First-principles data

At the HSE06 at r²SCAN's lattice level, a C-on-N substitution complexed with a vacancy on the N sublattice (C_N–V_N) in zinc-blende BN (q = +2, point group Cs) shows a shortest C–B bond length at the defect of 1.480 Å.